At the GFN1-xTB (tight binding) level, In4AlP3As2 (R3m) (-0.8% biaxial strain in the (0001) plane) shows a volume of 25 Å³/atom.

According to MACE-MPA-0 (machine-learned potential), Ga3AlAs4 (I-42m) (+2% uniaxial strain along [100]) has a lowest optical phonon at the zone centre (negative if imaginary) of 84.69 cm⁻¹.

At the DFT-r2SCAN level, monoclinic ordered W0.5Mo1.5N (Cm) shows a volume of 12 Å³/atom.

According to DFT-PBEsol, cubic perovskite lanthanum cobaltite has a density of states within about 0.2 eV of the Fermi level of 0.907 states/eV per atom and a spin polarisation near the Fermi level of -80.28 %.

According to PET-OMAD-S (machine-learned potential), LaAgPbSb (P4/nmm) (+1.5% biaxial strain in the (110) plane) has a volume of 26 Å³/atom.

According to DFT-PBE, tetragonal ordered Hf0.5Ti0.5O2 (P-421m) (+4.5% [100]/[001] shear strain) has a mean distance to the nearest neighbour of 1.976 Å, a shortest distance from Ti to its first shell of neighbours of 1.913 Å and a longest distance from Ti to its first shell of neighbours of 2.108 Å.

At the DFT-PBE level, monoclinic ZrO2 (P21/c) (+2.25% biaxial strain in the (001) plane) shows an energy relative to the unstrained cell of 12.93 meV/atom and a mean in-plane stress, positive in tension of 7.678 GPa.

According to PBE+D3, orthorhombic ordered Ga0.8Al0.2As (Imm2) has an electron effective mass of 0.04 m_e.